At the PBEsol level, the (100) surface of WPtNi in I4mm (5.4 Å film) shows a surface formation energy of 2.8 J/m2.
At the BEEF-vdW level, a (110) slab of β-BaZrF6 (9.5 Å film) (remark: doubtful: it includes the strain energy of another functional's geometry) shows a surface formation energy of 0.3 J/m2.